First-principles data

Compound; Symmetry; Case; Method; Remark; Result
diamond cubic Si; Fd-3m; Zn on Si's site, in its lowest form at each charge; DFT-HSE06; the spin is unsure; "lowest principal value of the elastic dipole (positive if it expands the crystal) (charge 0) -0.4 eV; middle principal value of the elastic dipole (positive if it expands the crystal) (charge 0) -0.4 eV; highest principal value of the elastic dipole (positive if it expands the crystal) (charge 0) 7.4 eV"
α-quartz GeO2; -; germanium–oxygen divacancy, most stable geometry for each charge state; HSEsol; "the supercell may bias an open shell's anisotropy; not checked against measurements"; "lowest principal value of the elastic dipole (positive if it expands the crystal) (charge +1, Fermi level at the valence band top) -14.1 eV; middle principal value of the elastic dipole (positive if it expands the crystal) (charge +1, Fermi level at the valence band top) 0.4 eV; highest principal value of the elastic dipole (positive if it expands the crystal) (charge +1, Fermi level at the valence band top) 3.2 eV"
corundum (Al2O3); -; pair made of substitutional Cl on the O site and a H interstitial, most stable geometry for each charge state; DFT-r2SCAN; not checked against measurements; "lowest principal value of the elastic dipole (positive if it expands the crystal) (charge +2, Fermi level at the valence band top) 15.0 eV; middle principal value of the elastic dipole (positive if it expands the crystal) (charge +2, Fermi level at the valence band top) 20.4 eV; highest principal value of the elastic dipole (positive if it expands the crystal) (charge +2, Fermi level at the valence band top) 44.2 eV"
MnP-type NiSi; Pnma; Ge on Ni's site; RPBE; not checked against measurements; "lowest principal value of the elastic dipole (positive if it expands the crystal) 7.3 eV; middle principal value of the elastic dipole (positive if it expands the crystal) 9.9 eV; highest principal value of the elastic dipole (positive if it expands the crystal) 13.8 eV"
beta-SiC; -; Si interstitial, most stable geometry for each charge state; DFT-HSE06; "the spin is unsure; not checked against measurements"; "lowest principal value of the elastic dipole (positive if it expands the crystal) (charge +2, Fermi level at the valence band top) 11.3 eV; middle principal value of the elastic dipole (positive if it expands the crystal) (charge +2, Fermi level at the valence band top) 11.3 eV; highest principal value of the elastic dipole (positive if it expands the crystal) (charge +2, Fermi level at the valence band top) 13.1 eV"
w-AlN; -; pair made of substitutional B on the Al site and substitutional O on the N site, most stable geometry for each charge state; DFT-r2SCAN; not checked against measurements; "lowest principal value of the elastic dipole (positive if it expands the crystal) (charge 0) -13.0 eV; middle principal value of the elastic dipole (positive if it expands the crystal) (charge 0) -11.0 eV; highest principal value of the elastic dipole (positive if it expands the crystal) (charge 0) 2.4 eV"
β-Ga2O3; No. 12; pair made of substitutional Sc on the Ga site and the Ga vacancy, minimum-energy geometry along the jump path; DFT-r2SCAN; "depends on the cell's size; a rival form or path lies close; not checked against measurements"; "lowest principal value of the elastic dipole (positive if it expands the crystal) (charge -3, Fermi level at the valence band top) 2.5 eV; middle principal value of the elastic dipole (positive if it expands the crystal) (charge -3, Fermi level at the valence band top) 9.4 eV; highest principal value of the elastic dipole (positive if it expands the crystal) (charge -3, Fermi level at the valence band top) 16.6 eV"
rutile SnO2; No. 136; substitutional P on the O site, most stable geometry for each charge state; DD-r²SCAN; "the same atoms are lower as another defect; a doubtful state; not checked against measurements"; "lowest principal value of the elastic dipole (positive if it expands the crystal) (charge +3, Fermi level at the valence band top) 26.4 eV; middle principal value of the elastic dipole (positive if it expands the crystal) (charge +3, Fermi level at the valence band top) 28.6 eV; highest principal value of the elastic dipole (positive if it expands the crystal) (charge +3, Fermi level at the valence band top) 33.8 eV"